| Formula | Space group | Case | measured | Method | Remark | Result |
|---|---|---|---|---|---|---|
| ordered In0.5Ga0.5Se0.75Te0.25 | P3m1 | - | - | DFT-HSE06 | - | computed smallest direct gap 0.643 eV |
| titanium orthosilicate | P2 | -1% equibiaxial strain in (001) | - | DFT-PBEsol | doubtful | mean electron effective mass 5.14 m_e |
| LaPrCl6 | P-6 | +1.6% equibiaxial strain in (0001) | - | DFT-HSE06 | - | net magnetic moment 0.25 μB/atom |
| CdGeAs4P2 | P-6m2 | - | - | MACE-MPA-0 (machine-learned potential) | - | volume 20.0 Å³/atom |
| TiNiSi4 | P4/mmm | - | - | DFT (LDA) | - | density of states within about 0.2 eV of the Fermi level 0.349 states/eV per atom |
| tetragonal hafnium oxide | - | under uniaxial strain of +0.8% in the [100] direction | - | DFT-r2SCAN | - | energy relative to the unstrained cell 0.523 meV/atom; uniaxial stress, positive in tension 1.890 GPa |
| YScN2 | P4/mmm | -1% uniaxial strain along [110] | - | DFT-PBEsol | - | lattice constant a 3.302 Å; lattice constant c 4.683 Å; density 5.264 g/cm³; mean distance to the nearest neighbour 2.321 Å; shortest distance from Y to its first shell of neighbours 2.321 Å; longest distance from Y to its first shell of neighbours 2.349 Å |
| AgO | P42/mmc | +1.5% biaxial strain in the (001) plane | - | DFT (LDA) | without LO-TO splitting | highest zone-center phonon frequency 504 cm-1 |
| niobium pentoxide | Cmmm | under uniaxial strain of +2% in the [001] direction | unstrained Nb2O5 (phase not stated): electron mass 3 m_e (density-of-states) | DFT-PBEsol | doubtful | mean electron effective mass 0.38 m_e |
| IrCo | R-3m | - | - | SevenNet-0 (machine-learned potential) | - | volume 12.7 Å³/atom |
| WCrO6 | P4/mmm | - | - | DFT-PBEsol | - | density of states within about 0.2 eV of the Fermi level 0.433 states/eV per atom |
| chromium nitride | P-6m2 | - | CrN (cubic, Fm-3m): density 6.14 g/cm³ (theoretical density) | DFT-PBE | - | density 6.803 g/cm³; mean distance to the nearest neighbour 2.018 Å; lattice constant a 2.678 Å; lattice constant c 2.594 Å; mean distance from the Cr site to its 6 nearest neighbours 2.018 Å |
| ZnSnPAs | R3m | - | - | PET-OMat-S (machine-learned potential) | - | volume 24.8 Å³/atom |
| ordered MoS1.25Se0.75 | Pm | ordered, space group Pm, 25% unlike pairs | - | DFT (LDA) | doubtful: it includes the strain energy of another functional's geometry | energy relative to the Pm order with 50% unlike pairs 4.521 meV/atom |
| arsenic telluride | - | 2D sheet, -0.8% equibiaxial in-plane strain | - | DFT-PBEsol | - | electron affinity 4.03 eV |
| W | Im-3m | - | shear modulus 160 GPa (isotropic-solid value), Young's modulus 405 GPa (298 K, fibre), C11 522.4 GPa (bcc, 298 K), C12 199 GPa (single crystal, 298 K) | LAK | - | density of states within about 0.2 eV of the Fermi level 0.345 states/eV per atom; mean Fermi velocity 8.519 10⁵ m/s; shear modulus (Hill average) 153.0 GPa; Young's modulus (Hill average) 393.6 GPa; elastic constant C11 540.3 GPa; elastic constant C12 190.4 GPa |
| AlNbRu6 | P4/mmm | - | - | DFT-r2SCAN | - | volume 14.1 Å³/atom |
| HfSnTi2O8 | P2 | - | - | DFT-PBE | - | mean electron effective mass 3.77 m_e |
| Sr2TiCrO6 | P4/mmm | - | - | DFT-PBEsol | - | volume 11.4 Å³/atom |
| Al3V3P8 | R3 | - | - | LAK | - | density of states within about 0.4 eV of the Fermi level 0.253 states/eV per atom; spin polarisation near the Fermi level 91.32 %; largest spin moment on one atom 2.295 μB |
| Ca2BiNbO6 | Pmm2 | - | - | DFT-PBEsol | - | computed smallest direct gap 1.931 eV |
| Nb3CB2 | Amm2 | - | - | DFT-r2SCAN | - | density of states within about 0.4 eV of the Fermi level 0.369 states/eV per atom |
| ordered Au3Sn0.5Ge0.5 | Pmm2 | - | - | DFT-r2SCAN | - | computed band gap 0.00 eV |
| Ti4NbN5 | C2/m | +2.25% equibiaxial strain in (100) | - | DFT-PBE | - | density of states within about 0.2 eV of the Fermi level 0.456 states/eV per atom; energy relative to the unstrained cell 15.33 meV/atom; mean in-plane stress, positive in tension 11.43 GPa |
| PtSTe | P-6m2 | - | - | DFT (LDA) | doubtful: it includes the strain energy of another functional's geometry | formation energy -0.04 eV/atom |
| TiMoS3Se | P3m1 | - | - | DFT-HSE06 | - | computed band gap 0.00 eV |
| PdFe2 | Fmmm | - | - | PET-OMat-S (machine-learned potential) | - | formation energy 0.01 eV/atom |
| Cu2PF | P-4m2 | - | - | DFT-PBEsol | - | lowest optical phonon at the zone centre (negative if imaginary) 28.24 cm⁻¹ |
| Co6TiSiGe5 | P6mm | under uniaxial strain of -0.75% in the [0001] direction | - | DFT-PBEsol | - | net magnetic moment 0.00 μB/atom |
| Li4AgBr5 | R-3m | - | - | PET-MAD-S 1.6 (machine-learned potential) | - | bulk modulus 31 GPa |
| NiCr2Se4 | Fd-3m | - | - | PET-OMat-S (machine-learned potential) | - | longitudinal speed of sound in a polycrystal 4.134 km/s; transverse speed of sound in a polycrystal 1.758 km/s; elastic Debye temperature 219.8 K |
| ordered In0.5Ga0.5Sb | P3m1 | - | - | DFT-PBEsol | doubtful | elastic constant C13 23.57 GPa; elastic constant C33 98.24 GPa |